DFT results

thoreaulite (Ta2SnO6); r²SCAN; relative Sn(s) contribution to the VB-edge states 45 %
WSnBa2O6 (#225); r²SCAN; relative Sn(s) contribution to the VB-edge states 41 %